Simulation summary

B3LYP-D4/C-PCM with 12 explicit outer waters run on aqueous [Fe(CN)(H2O)5]²⁺, octahedral, sextet, ligand bound by 1 C; ligand, in any protonation state: cyanide (remark: a structure keeps a stray imaginary mode) finished: average Fe–C bond distance to the ligand = 2.146 Å, mean Fe–O(H2O) bond length = 2.051 Å, number of solute–outer water hydrogen bonds with the solute as donor = 10, n_HB accepted from outer-shell waters = 1